| crystal | space group | system | method | remark | result |
|---|---|---|---|---|---|
| Pt2Au4Ca | I4/mmm | - | DFT (PBEsol) | - | formation energy -0.36 eV atom⁻¹ |
| Zn6HgSe7 | R3m | - | Stillinger-Weber (force field) | - | C44 22.40 GPa; isotropic Poisson ratio (VRH) 0.317; polycrystalline longitudinal elastic wave velocity vl 4.077 km/s; transverse elastic wave velocity in the polycrystal 2.112 km/s; θD^el 245.8 K |
| ordered HgTe0.5S0.25Se0.25 | Cm | - | HSE06 hybrid DFT | doubtful: it includes the strain energy of another functional's geometry | formation energy -0.23 eV atom⁻¹ |
| PbGe2S3 | P21/m | - | BLYP | doubtful: it includes the strain energy of another functional's geometry | formation energy -0.21 eV atom⁻¹ |
| Y2CoTiO6 | R-3 | - | vdW-DF-cx | doubtful: it includes the strain energy of another functional's geometry | formation energy -2.99 eV atom⁻¹ |
| potassium cyanamide | C2/m | - | HSE06 hybrid DFT | - | average volume per atom 18.3 Å³/atom |
| GaB2 | P6/mmm | - | MACE-MPA-0 (machine-learned potential) | - | Hill-averaged shear modulus GH 49.92 GPa; VRH Young's modulus 138.7 GPa; C11 374.2 GPa; C12 191.1 GPa; C13 114.8 GPa; C33 315.2 GPa |
| HfIn2MgO6 | R-3 | -1% uniaxial strain along [1-100] | DFT (PBEsol) | doubtful | hole effective mass (harmonic mean over directions) 1.619 m_0 |